DFT results

With r²SCAN, we obtain for a neutral missing Ga atom in tetragonal Ag2InGaSe4 in I-4, tetragonal (32-site supercell, all Δμ = 0 relative to the elemental phases) (remark: doubtful: it includes the strain energy of another functional's geometry) a ΔE_f of 3.67 eV.
Calculations on hexagonal CoPd (11-20) in P-6m2, hexagonal (8.0 Å slab) with GGA-PBEsol yield a γ_surf of 2.10 J/m2.